Relaxed structures from a DFT study of a Si vacancy near the interface of SiO2 on Si(111)

They can include metastable forms and reference structures, such as a clean host or a free molecule. Learned potentials proposed many of the starting structures, and made any amorphous part.

A periodic cell (H6O85Si181, charge -1, net moment 1 μB), relaxed in r2SCAN:
272
Lattice="11.5491 0 0 0 13.3358 0 -0.2515 0.7446 30.4363" pbc="T T T"
Si 7.758 0.199 0.649
Si 9.56 3.588 0.568
Si 0.067 6.918 0.743
Si 3.775 6.88 0.708
Si 5.664 10.342 0.654
Si 9.651 10.269 0.673
Si 1.978 3.431 0.777
Si 5.692 3.582 0.842
Si 7.642 6.844 0.841
Si 1.919 10.34 0.806
Si 3.866 0.362 0.853
Si 0.144 0.201 0.976
Si 7.637 9.169 1.322
Si 7.669 2.454 1.414
Si 3.804 9.11 1.424
Si 11.489 2.486 1.486
Si 1.909 5.706 1.498
Si 9.644 5.797 1.463
Si -0.003 9.162 1.51
Si 5.805 12.537 1.462
Si 9.661 12.466 1.525
Si 5.683 5.806 1.577
Si 3.844 2.487 1.791
Si 2.17 12.406 1.947
Si 7.602 9.187 3.729
Si 7.603 2.501 3.797
Si 9.572 5.838 3.824
Si 3.728 9.22 3.763
Si 5.656 12.517 3.797
Si 11.451 2.495 3.854
Si 1.843 5.804 3.855
Si 5.635 5.856 3.903
Si 11.47 9.285 3.863
Si 9.558 12.486 3.874
Si 3.685 2.444 4.075
Si 3.501 11.568 4.162
Si 5.689 1.381 4.643
Si 9.509 1.393 4.609
Si 7.61 4.744 4.579
Si 11.461 4.712 4.645
Si 1.819 8.071 4.564
Si 5.663 8.121 4.584
Si 9.54 8.095 4.562
Si 7.587 11.394 4.579
Si 0.058 11.569 4.599
Si 1.728 1.225 4.66
Si 3.736 4.712 4.71
Si 3.591 11.484 6.697
Si 7.592 4.747 6.939
Si 1.817 8.077 6.923
Si 5.653 8.109 6.938
Si 9.501 8.081 6.937
Si 7.558 11.391 6.934
Si 11.381 11.409 6.925
Si 1.758 1.405 6.994
Si 5.672 1.381 6.986
Si 9.504 1.401 6.969
Si 3.733 4.742 7.035
Si 11.439 4.743 6.988
Si 5.551 10.363 7.62
Si 3.701 0.287 7.716
Si 5.679 3.618 7.738
Si 9.503 3.63 7.74
Si 3.735 6.98 7.743
Si 7.572 6.976 7.734
Si 11.437 6.979 7.728
Si 1.77 10.312 7.676
Si 9.48 10.295 7.749
Si 7.587 0.268 7.752
Si 11.401 0.269 7.789
Si 1.795 3.624 7.781
Si 1.793 10.278 10.045
Si 5.616 10.318 10.022
Si 3.728 0.274 10.096
Si 7.586 0.262 10.104
Si 11.402 0.27 10.139
Si 1.81 3.621 10.124
Si 5.693 3.615 10.084
Si 9.51 3.63 10.088
Si 3.743 6.961 10.093
Si 7.578 6.964 10.103
Si 11.452 6.964 10.091
Si 9.498 10.286 10.111
Si 3.718 9.188 10.847
Si 3.759 2.524 10.855
Si 7.607 2.486 10.873
Si 11.417 2.508 10.879
Si 1.825 5.845 10.897
Si 5.653 5.828 10.887
Si 9.522 5.86 10.864
Si 7.552 9.202 10.861
Si 11.421 9.173 10.909
Si 1.794 12.48 10.862
Si 5.653 12.504 10.901
Si 9.479 12.494 10.952
Si 3.787 2.545 13.207
Si 7.633 2.474 13.224
Si 11.434 2.501 13.22
Si 9.551 5.85 13.215
Si 3.73 9.171 13.195
Si 7.584 9.185 13.238
Si 1.8 12.453 13.21
Si 1.849 5.834 13.26
Si 5.658 5.807 13.252
Si 11.42 9.148 13.294
Si 5.668 12.495 13.274
Si 9.467 12.494 13.326
Si 1.854 1.38 13.825
Si 7.636 4.709 13.928
Si 5.657 8.053 13.941
Si 5.686 1.41 14.005
Si -0.083 4.718 14.014
Si 1.835 8.052 14.041
Si 3.734 11.368 14.019
Si 9.541 1.394 14.112
Si 9.469 8.035 14.102
Si 11.399 11.381 14.056
Si 3.74 4.732 14.162
Si 7.549 11.362 14.172
Si 1.906 1.346 16.108
Si 7.679 4.66 16.247
Si 5.667 8.035 16.263
Si 5.696 1.411 16.351
Si -0.034 4.714 16.365
Si 1.862 8.042 16.401
Si 3.719 11.343 16.372
Si 11.356 11.36 16.417
Si 9.586 1.402 16.509
Si 9.443 7.955 16.512
Si 3.755 4.727 16.616
Si 7.519 11.327 16.599
Si 3.776 13.588 17.021
Si 1.801 3.445 17.149
Si 5.786 3.637 17.15
Si 1.748 10.277 17.104
Si 0.055 13.615 17.061
Si 9.606 3.673 17.233
Si 7.423 6.785 17.17
Si -0.068 6.935 17.153
Si 7.585 13.636 17.167
Si 3.828 7.04 17.306
Si 5.533 10.145 17.281
Si 9.468 10.171 17.303
H 3.722 13.636 18.501
O 0.557 13.767 18.639
O 1.538 2.973 18.732
O 6.898 6.452 18.731
O 1.647 10.316 18.742
O 7.397 0.504 18.798
O 6.131 3.857 18.763
O 9.748 3.893 18.875
O 4.12 7.413 18.918
O 5.232 9.826 18.899
O 9.539 9.976 18.956
Si 1.2 1.611 19.547
Si 0.146 6.831 19.48
Si 6.564 5.142 19.662
H 1.189 5.846 19.857
Si 4.532 8.695 19.862
O 10.236 6.279 20.03
O 0.583 8.289 20.105
O 7.926 11.653 20.131
Si 9.537 4.811 20.206
Si 1.609 9.556 20.158
Si 8.011 13.263 20.159
O 2.525 1.064 20.297
O 9.546 13.728 20.312
Si 8.887 10.376 20.38
O 7.942 4.867 20.462
O 3.136 9.171 20.533
O 0.107 1.893 20.698
O 5.328 5.314 20.711
O 8 9.2 21.039
O 5.538 8.439 21.133
O 1.108 10.632 21.247
Si 10.624 0.873 21.41
O 10.038 10.73 21.441
O 7.219 13.845 21.408
O 10.193 4.17 21.52
O 4.761 1.37 21.576
Si 3.161 1.447 21.724
Si 6.729 9.101 22.042
Si -0.128 11.29 22.034
O -0.148 12.904 21.956
O 2.741 2.964 22.126
Si 5.231 5.46 22.322
Si 6.039 0.866 22.412
O 9.96 1.766 22.595
O 1.471 6.94 22.569
O 6.323 10.565 22.597
O 6.7 6.02 22.689
Si 10.445 3.305 22.85
O 3.995 6.416 22.789
H 0.705 7.382 22.94
O 2.613 13.786 22.892
O 0.436 3.279 23.25
O 5.144 4.077 23.163
O 5.596 12.928 23.267
O 6.599 1.965 23.438
O 7.142 8.341 23.437
Si 2.001 3.372 23.515
Si 2.583 6.366 23.603
O -0.01 10.85 23.571
Si 6.062 11.522 23.868
O 2.37 4.832 24.017
Si 7.083 6.831 24.019
O 9.73 3.988 24.106
Si 6.034 3.242 24.226
Si 2.306 0.73 24.475
O 2.435 2.327 24.672
O 8.477 6.28 24.664
O 4.836 11.015 24.781
O 7.364 11.714 24.827
O 7.292 4.004 24.871
O 2.309 10.911 24.919
O 0.796 13.661 24.853
O 2.415 7.136 25.025
Si 0.735 10.58 24.967
Si 8.72 4.715 25.104
O 5.852 6.55 25.055
H 9.911 13.187 25.059
O 0.626 9.01 25.278
O 3.378 13.246 25.367
O 5.086 2.832 25.465
Si 3.577 11.649 25.574
Si 11.165 13.063 25.798
Si 1.501 7.928 26.099
O 0.039 11.515 26.083
Si 7.544 11.922 26.43
O 9.275 4.594 26.624
Si 5.794 6.253 26.654
O 7.456 13.483 26.834
O 8.958 11.281 26.894
Si 5.16 3.25 27.027
O 0.369 7.127 26.96
O 5.89 4.702 27.1
O 7.089 7.059 27.142
O 4.407 6.793 27.24
O 2.506 8.583 27.187
O 6.378 11.133 27.187
O 3.785 11.394 27.16
O 11.032 13.818 27.215
O 8.495 2.38 27.634
O 3.713 3.35 27.7
O 5.95 2.102 27.836
O 10.657 9.367 27.777
O 1.654 1.803 27.857
Si 9.463 3.625 27.926
Si 7.349 1.313 27.95
Si 3.777 8.038 28.034
Si 5.044 10.797 27.998
O 10.938 2.985 28.079
O 9.504 7.039 28.118
Si 10.94 7.785 28.086
O 4.889 9.197 28.125
Si 9.348 10.276 28.102
Si 0.114 1.542 28.251
Si 8.006 7.624 28.314
O 8.114 9.236 28.298
Si 2.729 2.622 28.746
O 9.15 4.365 29.336
O 7.517 0.73 29.439
O 0.057 7.64 29.539
O 3.361 7.552 29.501
O 9.527 11.13 29.454
O 5.159 11.404 29.478
O 1.986 3.788 29.612
O 0.04 0.926 29.748
O 3.466 1.516 29.682
O 7.279 7.197 29.671
H 5.246 4.342 29.8
H 1.619 11.295 29.763

A periodic cell (H6O85Si181), relaxed in r2SCAN:
272
Lattice="11.5491 0 0 0 13.3358 0 -0.2515 0.7446 30.4363" pbc="T T T"
Si 7.756 0.207 0.634
Si 9.548 3.592 0.555
Si 5.676 10.338 0.639
Si 0.071 6.926 0.742
Si 3.776 6.871 0.694
Si 9.655 10.271 0.666
Si 3.88 0.363 0.821
Si 1.968 3.428 0.769
Si 5.672 3.573 0.849
Si 7.64 6.837 0.836
Si 1.944 10.332 0.769
Si 0.141 0.203 0.941
Si 7.646 9.163 1.314
Si 7.658 2.458 1.409
Si 3.82 9.102 1.412
Si 5.812 12.531 1.448
Si 11.474 2.483 1.467
Si 1.909 5.704 1.491
Si 9.649 5.803 1.456
Si 0.017 9.185 1.498
Si 9.662 12.473 1.506
Si 5.678 5.797 1.574
Si 3.819 2.467 1.794
Si 2.181 12.406 1.887
Si 7.619 9.167 3.72
Si 7.553 2.532 3.789
Si 11.38 2.492 3.833
Si 1.835 5.798 3.846
Si 9.591 5.867 3.815
Si 3.769 9.185 3.75
Si 0.009 9.373 3.848
Si 5.699 12.515 3.783
Si 5.603 5.807 3.899
Si 9.525 12.54 3.852
Si 3.591 2.315 4.069
Si 3.593 11.513 4.187
Si 5.658 1.373 4.649
Si 9.44 1.425 4.62
Si 11.46 4.71 4.649
Si 7.611 4.77 4.58
Si 1.85 8.077 4.571
Si 5.684 8.079 4.587
Si 9.595 8.153 4.564
Si 7.604 11.371 4.586
Si 1.542 1.103 4.702
Si 3.688 4.634 4.709
Si 0.031 11.729 4.674
Si 3.617 11.47 6.711
Si 7.588 4.75 6.939
Si 1.823 8.074 6.926
Si 5.659 8.097 6.938
Si 9.515 8.085 6.935
Si 7.564 11.393 6.938
Si 1.729 1.373 7.028
Si 5.661 1.38 6.991
Si 9.484 1.406 6.982
Si 3.724 4.724 7.031
Si 11.432 4.739 6.989
Si 11.4 11.44 6.989
Si 5.568 10.347 7.63
Si 3.697 0.276 7.724
Si 5.676 3.616 7.741
Si 3.739 6.97 7.739
Si 7.581 6.977 7.736
Si 11.443 6.976 7.732
Si 1.79 10.309 7.686
Si 7.574 0.267 7.764
Si 1.786 3.617 7.777
Si 9.495 3.634 7.75
Si 9.482 10.295 7.753
Si 11.37 0.287 7.854
Si 5.623 10.314 10.03
Si 3.725 0.27 10.105
Si 7.581 0.26 10.115
Si 1.807 3.607 10.125
Si 5.693 3.614 10.087
Si 9.507 3.631 10.098
Si 3.746 6.953 10.092
Si 7.585 6.964 10.105
Si 11.455 6.961 10.094
Si 1.8 10.277 10.056
Si 9.508 10.29 10.118
Si 11.389 0.274 10.19
Si 3.724 9.181 10.848
Si 3.76 2.521 10.859
Si 7.605 2.484 10.881
Si 11.412 2.514 10.9
Si 1.828 5.837 10.893
Si 5.658 5.827 10.889
Si 9.525 5.86 10.87
Si 7.56 9.201 10.863
Si 11.428 9.17 10.914
Si 1.793 12.478 10.875
Si 5.65 12.5 10.909
Si 9.468 12.491 10.974
Si 3.787 2.544 13.212
Si 7.633 2.473 13.231
Si 11.433 2.504 13.238
Si 9.554 5.85 13.22
Si 3.733 9.168 13.197
Si 7.59 9.186 13.242
Si 1.8 12.452 13.222
Si 1.851 5.828 13.259
Si 5.662 5.807 13.253
Si 11.423 9.148 13.299
Si 5.668 12.493 13.283
Si 9.463 12.492 13.345
Si 1.855 1.38 13.83
Si 7.638 4.709 13.931
Si 5.661 8.052 13.94
Si 5.686 1.408 14.011
Si -0.081 4.721 14.023
Si 1.838 8.048 14.039
Si 3.735 11.365 14.024
Si 9.54 1.394 14.122
Si 9.472 8.035 14.106
Si 11.4 11.38 14.064
Si 3.743 4.732 14.164
Si 7.546 11.36 14.184
Si 1.908 1.347 16.113
Si 7.681 4.66 16.248
Si 5.67 8.037 16.262
Si 5.696 1.411 16.357
Si -0.033 4.718 16.372
Si 1.863 8.04 16.4
Si 3.72 11.342 16.375
Si 11.358 11.36 16.424
Si 9.586 1.403 16.517
Si 9.446 7.955 16.514
Si 3.757 4.729 16.617
Si 7.52 11.328 16.61
Si 3.776 13.587 17.024
Si 1.75 10.275 17.105
Si 0.056 13.617 17.065
Si 1.802 3.447 17.151
Si 5.787 3.639 17.15
Si 9.608 3.674 17.236
Si 7.425 6.786 17.168
Si -0.066 6.938 17.157
Si 7.585 13.639 17.176
Si 3.83 7.042 17.304
Si 5.534 10.145 17.284
Si 9.47 10.17 17.305
H 3.723 13.632 18.504
O 0.56 13.771 18.64
O 1.538 2.978 18.731
O 6.898 6.455 18.726
O 1.651 10.308 18.741
O 7.398 0.511 18.804
O 6.13 3.861 18.76
O 9.748 3.895 18.877
O 4.121 7.414 18.913
O 5.232 9.825 18.899
O 9.545 9.969 18.955
Si 1.204 1.616 19.549
Si 0.149 6.831 19.486
Si 6.563 5.147 19.66
H 1.192 5.845 19.856
Si 4.532 8.694 19.863
O 10.237 6.28 20.03
O 0.585 8.288 20.11
O 7.936 11.656 20.117
Si 9.536 4.814 20.209
Si 1.612 9.554 20.162
Si 8.017 13.265 20.162
O 2.532 1.071 20.292
O 9.549 13.738 20.315
Si 8.892 10.377 20.378
O 7.941 4.871 20.459
O 3.138 9.167 20.536
O 0.112 1.898 20.701
O 5.326 5.323 20.705
O 8 9.204 21.035
O 5.542 8.437 21.13
O 1.112 10.634 21.246
Si 10.629 0.876 21.414
O 10.041 10.733 21.437
O 7.225 13.832 21.417
O 10.187 4.172 21.523
O 4.769 1.371 21.569
Si 3.17 1.45 21.72
Si 6.73 9.105 22.038
Si -0.125 11.291 22.032
O -0.143 12.905 21.954
O 2.752 2.966 22.128
Si 5.233 5.468 22.317
Si 6.041 0.864 22.413
O 9.973 1.768 22.604
O 1.468 6.917 22.564
O 6.317 10.569 22.59
O 6.702 6.028 22.682
O 3.997 6.422 22.788
Si 10.453 3.31 22.852
H 0.688 7.34 22.93
O 2.621 13.785 22.885
O 0.446 3.3 23.244
O 5.15 4.082 23.152
O 5.59 12.932 23.273
O 6.601 1.965 23.439
O 7.145 8.35 23.434
Si 2.011 3.375 23.516
Si 2.585 6.362 23.602
O -0.011 10.85 23.57
Si 6.057 11.522 23.863
O 2.392 4.828 24.03
Si 7.089 6.839 24.011
O 9.741 3.99 24.114
Si 6.037 3.248 24.216
Si 2.305 0.727 24.464
O 2.433 2.322 24.672
O 8.482 6.286 24.657
O 4.834 11.013 24.782
O 7.361 11.71 24.822
O 0.791 13.659 24.831
O 7.295 4.009 24.865
O 2.306 10.901 24.923
O 2.409 7.141 25.021
Si 0.73 10.58 24.967
H 9.902 13.182 25.041
Si 8.721 4.721 25.096
O 5.859 6.556 25.051
O 0.613 9.012 25.288
O 3.368 13.242 25.365
O 5.087 2.846 25.458
Si 3.573 11.646 25.57
Si 11.16 13.066 25.775
Si 1.497 7.93 26.095
O 0.035 11.521 26.079
Si 7.539 11.92 26.422
O 9.265 4.605 26.624
Si 5.801 6.261 26.646
O 7.447 13.479 26.831
O 8.953 11.284 26.894
Si 5.166 3.263 27.017
O 0.371 7.128 26.968
O 5.9 4.713 27.103
O 7.092 7.075 27.141
O 4.413 6.798 27.233
O 2.503 8.584 27.187
O 6.38 11.123 27.186
O 3.784 11.394 27.159
O 11.025 13.837 27.187
O 8.505 2.374 27.629
O 3.718 3.364 27.695
O 1.654 1.81 27.846
O 5.954 2.115 27.83
O 10.655 9.373 27.776
Si 7.348 1.317 27.936
Si 9.46 3.631 27.914
Si 3.775 8.037 28.027
Si 5.042 10.796 27.991
O 10.94 3.002 28.075
O 9.507 7.044 28.135
Si 10.941 7.793 28.085
O 4.882 9.199 28.144
Si 9.348 10.281 28.1
Si 0.109 1.554 28.223
Si 8.008 7.629 28.317
O 8.117 9.241 28.323
Si 2.733 2.627 28.727
O 9.139 4.364 29.331
O 7.512 0.738 29.431
O 3.358 7.538 29.493
O 0.061 7.667 29.544
O 9.537 11.138 29.453
O 5.165 11.411 29.472
O 1.988 3.782 29.611
O 0.028 0.928 29.72
O 3.477 1.515 29.657
O 7.274 7.189 29.672
H 1.662 11.278 29.726
H 5.193 4.315 29.813

A periodic cell (H6O85Si181), relaxed in r2SCAN:
272
Lattice="11.5491 0 0 0 13.3358 0 -0.2515 0.7446 30.4363" pbc="T T T"
Si 9.491 3.727 0.525
Si 7.599 0.252 0.659
Si 0.046 7.005 0.735
Si 3.736 7.034 0.741
Si 9.587 10.336 0.666
Si 5.594 10.414 0.694
Si 11.458 0.362 0.789
Si 1.944 3.528 0.759
Si 5.633 3.691 0.832
Si 7.611 6.941 0.827
Si 3.747 0.494 0.896
Si 1.844 10.534 0.98
Si 7.584 9.248 1.343
Si 7.615 2.53 1.368
Si 11.41 2.614 1.413
Si 1.895 5.795 1.486
Si 9.611 5.901 1.464
Si 11.497 9.244 1.515
Si 3.736 9.259 1.548
Si 9.539 12.54 1.495
Si 5.65 12.594 1.527
Si 5.655 5.913 1.571
Si 3.798 2.601 1.837
Si 1.833 12.774 1.848
Si 11.318 2.629 3.737
Si 7.616 9.211 3.749
Si 7.62 2.522 3.754
Si 1.897 5.822 3.845
Si 9.586 5.851 3.811
Si 9.547 12.505 3.849
Si 5.697 5.896 3.895
Si 3.761 9.221 3.889
Si 11.483 9.199 3.861
Si 5.668 12.536 3.881
Si 3.68 2.505 4.12
Si 1.824 12.791 4.314
Si 9.55 1.392 4.617
Si 7.648 4.739 4.582
Si 11.503 4.752 4.636
Si 1.852 8.053 4.62
Si 5.715 8.119 4.639
Si 9.539 8.093 4.599
Si 7.61 11.402 4.614
Si 5.684 1.406 4.663
Si 3.813 4.747 4.698
Si 3.744 11.444 4.713
Si 11.474 11.42 4.691
Si 1.865 1.077 6.593
Si 7.643 4.672 6.944
Si 5.732 1.329 6.999
Si 9.568 1.338 6.971
Si -0.045 4.647 6.969
Si 3.774 4.668 7.014
Si 1.858 8 6.972
Si 5.72 8.007 6.99
Si 9.546 7.991 6.966
Si 3.812 11.306 7.048
Si 7.631 11.328 6.976
Si 11.431 11.302 7.023
Si 1.861 3.386 7.563
Si -0.053 0.199 7.721
Si 3.773 0.209 7.726
Si 5.722 3.561 7.745
Si 9.558 3.562 7.738
Si -0.06 6.88 7.749
Si 7.648 0.213 7.763
Si 3.777 6.894 7.771
Si 7.63 6.879 7.769
Si 1.838 10.213 7.767
Si 5.73 10.206 7.807
Si 9.528 10.195 7.8
Si 1.859 3.481 9.98
Si 5.738 3.557 10.09
Si 9.56 3.562 10.088
Si -0.055 6.884 10.106
Si 3.785 6.885 10.112
Si 7.63 6.89 10.136
Si 1.834 10.197 10.116
Si -0.076 13.548 10.096
Si 7.638 13.541 10.112
Si 3.767 13.566 10.107
Si 5.716 10.219 10.153
Si 9.551 10.213 10.155
Si 1.867 5.72 10.834
Si -0.073 2.438 10.851
Si 7.653 2.429 10.877
Si 3.798 2.47 10.851
Si 5.697 5.763 10.907
Si 9.568 5.784 10.884
Si -0.083 9.088 10.95
Si 3.769 9.106 10.886
Si 7.636 9.111 10.945
Si 1.841 12.421 10.87
Si 5.702 12.448 10.908
Si 9.543 12.441 10.936
Si -0.072 2.445 13.202
Si 7.668 2.423 13.226
Si 3.814 2.501 13.206
Si 1.881 5.745 13.22
Si 9.585 5.792 13.233
Si 3.766 9.107 13.223
Si 1.833 12.405 13.217
Si 5.692 5.754 13.268
Si -0.096 9.083 13.326
Si 7.642 9.12 13.3
Si 5.703 12.45 13.279
Si 9.513 12.448 13.317
Si 1.889 1.33 13.831
Si 7.666 4.654 13.939
Si 5.714 1.365 14.002
Si -0.05 4.657 14.009
Si 1.869 7.969 14.03
Si 5.695 7.998 13.963
Si 3.767 11.318 14.017
Si 9.581 1.347 14.102
Si -0.116 11.329 14.061
Si 3.769 4.682 14.167
Si 9.515 7.969 14.15
Si 7.59 11.321 14.176
Si 1.929 1.311 16.115
Si 5.711 1.379 16.348
Si 7.694 4.623 16.255
Si 5.693 8.002 16.28
Si -0.018 4.675 16.36
Si 1.884 7.989 16.392
Si 3.737 11.308 16.365
Si 11.373 11.327 16.421
Si 9.609 1.371 16.502
Si 3.772 4.697 16.62
Si 9.477 7.91 16.55
Si 7.542 11.3 16.605
Si 3.797 13.55 17.024
Si 1.815 3.418 17.14
Si 1.764 10.233 17.082
Si 0.072 13.586 17.062
Si 5.797 3.603 17.156
Si 9.619 3.641 17.235
Si 7.447 6.751 17.179
Si -0.034 6.886 17.171
Si 7.604 13.613 17.162
Si 3.849 7.013 17.317
Si 5.549 10.12 17.28
Si 9.485 10.139 17.316
H 3.748 13.591 18.505
O 0.555 13.756 18.643
O 1.526 2.969 18.72
O 6.905 6.422 18.731
O 1.657 10.266 18.716
O 7.408 0.51 18.786
O 6.127 3.83 18.769
O 9.736 3.876 18.875
O 4.125 7.404 18.925
O 5.228 9.818 18.895
O 9.54 9.963 18.969
Si 1.194 1.61 19.542
Si 0.146 6.798 19.504
Si 6.553 5.121 19.665
H 1.17 5.814 19.926
Si 4.524 8.695 19.866
O 10.214 6.267 20.016
O 0.573 8.269 20.103
Si 1.599 9.535 20.148
O 7.928 11.663 20.114
Si 9.519 4.799 20.204
Si 8.011 13.273 20.156
O 2.532 1.08 20.276
O 9.541 13.744 20.317
Si 8.881 10.384 20.385
O 7.925 4.844 20.475
O 3.124 9.158 20.535
O 0.107 1.902 20.696
O 5.305 5.318 20.692
O 5.523 8.468 21.144
O 7.982 9.224 21.055
O 1.091 10.632 21.211
Si 10.625 0.882 21.412
O 10.026 10.746 21.447
O 7.207 13.847 21.401
O 4.763 1.424 21.545
O 10.179 4.168 21.519
Si 3.163 1.483 21.699
O -0.139 12.911 21.937
Si -0.127 11.298 22.017
O 2.704 2.987 22.109
Si 6.706 9.142 22.052
Si 5.181 5.486 22.299
Si 6.024 0.895 22.392
O 9.966 1.768 22.605
O 1.413 6.965 22.594
O 6.313 10.612 22.607
O 6.635 6.064 22.685
O 3.943 6.443 22.756
Si 10.42 3.317 22.857
O 2.645 13.806 22.864
H 0.652 7.403 22.981
O 5.087 4.101 23.133
O 0.407 3.328 23.269
O 5.563 12.97 23.259
O 6.578 2 23.417
Si 1.977 3.401 23.505
O 7.096 8.386 23.451
Si 2.549 6.392 23.601
O 0.006 10.861 23.553
Si 6.044 11.574 23.874
O 2.357 4.856 24.02
Si 7.02 6.873 24.015
O 9.674 3.997 24.101
Si 5.979 3.268 24.193
Si 2.3 0.752 24.432
O 8.425 6.318 24.629
O 2.411 2.346 24.654
O 0.779 13.67 24.742
O 7.22 4.053 24.837
O 4.834 11.062 24.808
O 7.338 11.79 24.843
O 2.307 10.933 24.932
H 9.887 13.16 24.914
O 2.41 7.166 25.029
Si 0.73 10.617 24.963
Si 8.649 4.753 25.061
O 5.796 6.604 25.067
O 0.614 9.05 25.291
O 5.033 2.853 25.433
O 3.349 13.284 25.363
Si 3.562 11.692 25.583
Si 11.131 13.106 25.678
Si 1.508 7.974 26.098
O 0.024 11.579 26.053
Si 7.545 12.027 26.436
O 9.142 4.652 26.599
Si 5.754 6.283 26.661
O 7.518 13.596 26.823
O 8.952 11.36 26.888
Si 5.101 3.274 26.993
O 0.382 7.181 26.978
O 10.959 13.969 27.027
O 5.826 4.725 27.079
O 7.074 7.052 27.147
O 2.517 8.646 27.174
O 3.767 11.462 27.175
O 4.396 6.828 27.313
O 6.376 11.312 27.261
O 3.656 3.362 27.678
O 5.905 2.138 27.802
O 8.464 2.452 27.832
O 10.649 9.434 27.775
O 1.582 1.838 27.892
O 10.918 3.147 27.922
Si 9.415 3.738 27.908
Si 7.303 1.367 27.981
Si 3.793 8.133 28.03
O 4.938 9.266 28.035
Si 5.033 10.876 28.003
Si -0.001 1.664 28.11
O 9.499 7.105 28.093
Si 10.934 7.851 28.074
Si 9.325 10.329 28.076
O 8.087 9.288 28.222
Si 7.995 7.676 28.281
Si 2.672 2.672 28.743
O 9.169 4.53 29.304
O 0.034 7.708 29.54
O 3.372 7.773 29.535
O 9.482 11.153 29.455
O 5.069 11.407 29.519
O 7.345 14.054 29.46
O 11.253 1.048 29.577
O 1.96 3.862 29.606
O 3.408 1.588 29.71
O 7.289 7.285 29.665
H 5.183 4.442 29.79
H 1.608 11.527 29.941
